Simulation summary

compound & space group & case & experiment & functional & remark & result \\
\hline
Heusler VRu2Si & - & at a pressure of 7.5 GPa & - & HISS & not the ground state & volume 12.2 A^3/atom \\
HfTiZnIn & P4mm & - & - & PET-OMAD-S (machine-learned potential) & without LO-TO splitting & ω_max(Γ) 232 cm⁻¹ \\
TiRhSi & P63/mmc & - & - & PBEsol & - & ρλ figure of merit for basal-plane transport 14.38 10⁻¹⁶ Ω m²; product of resistivity and electron mean free path along the c direction 4.154 10⁻¹⁶ Ω m²; Poisson's ratio (Hill) 0.357; polycrystalline longitudinal sound velocity 6.348 km s⁻¹; aggregate shear-wave velocity V_S 2.992 km s⁻¹; Debye temperature from elastic constants 418.7 K \\
SnO2 (tin(IV) oxide) & C2/m & - & SnO2 (phase not stated): band gap = 3.5 eV (approximate value, undoped n-type) & PBEsol & - & computed band gap 1.06 eV \\
YLuV2O8 & I-4 & - & - & r2SCAN+D3(BJ)-ATM & - & lowest optical phonon frequency at Γ (imaginary shown as negative) 130.1 cm⁻¹; direction-averaged optical dielectric constant 4.733; mean long-wavelength refractive index 2.175; birefringence Δn (n_e − n_o) -0.103 \\
Na2CaMgAs2 & P-4m2 & - & - & PBEsol & doubtful & reciprocal of the direction-averaged inverse hole effective mass 2.078 mₑ \\
Ag2AlBSe4 & I-4 & - & - & WC & - & computed band gap 1.15 eV \\
Ti3V3C5N & P4/mmm & - & - & MACE-MPA-0 (machine-learned potential) & without LO-TO splitting & ω_max(Γ) 659 cm⁻¹ \\
Sr3InO & Pm-3m & - & - & v2-sregTM & - & density of states N(E) averaged over approximately E_F ± 0.2 eV 0.926 states/eV per atom \\
Fe2Ni2Al & R-3m & - & - & optB86b-vdW & - & magnetic moment per atom 1.10 μB/atom \\
NbSi2C3 & P63mc & - & - & LDA & - & density of states N(E) averaged over approximately E_F ± 0.4 eV 0.326 states/eV per atom \\
ordered BeCdS0.5Te1.5 & Pmm2 & - & - & GLLB-SC & - & computed minimum direct energy gap 1.974 eV \\
ZrMoS2Te2 & P3m1 & - & - & LDA & - & volume 22.3 A^3/atom \\
ordered CdS0.75Te0.25 & Amm2 & - & - & HSE06 & - & formation energy per atom -0.67 eV per atom \\
Cu2PbS2Se & Imm2 & - & - & PBEsol & - & volume 21.5 A^3/atom \\
CdSnAsSb & R3m & +4.5% axial strain in the [0001] direction & - & BLYP & - & density of states N(E) averaged over approximately E_F ± 0.2 eV 0.104 states/eV per atom; energy difference ΔE with respect to the unstrained lattice 9.342 meV atom⁻¹; uniaxial normal stress (compression negative) 1.721 GPa \\